Simulation summary

Within HSE06, the (11-20) surface of trigonal YGaN2 (yttrium gallium nitride) [P3m1, trigonal] (t_film = 5.3 Å) is found to have a calculated smallest direct gap of 2.143 eV.
Within mBEEF, tetragonal ordered HgS0.5Te0.5(110) surface [I-42d, tetragonal] (t_film = 8.8 Å) is found to have an E_vac − E_VBM of 5.6 eV.